DFT results

1. indium trinitrate (space group No. 9): HSE clamped-ion dielectric permittivity ε(∞) 2.26, refractive index 1.50, optical birefringence 0.038, sub-gap reflectivity R 0.040, electronic polarizability αe 13.8 Å³ per formula unit
2. Cu2MnSiTe4 (space group No. 121): r²SCAN+rVV10 and PBEsol+U clamped-ion dielectric permittivity ε(∞) 11.7, ionic dielectric constant ε_ion 1.25, refractive index 3.42, optical birefringence 0.185, sub-gap reflectivity R 0.300, electronic polarizability αe 40.0 Å³ per formula unit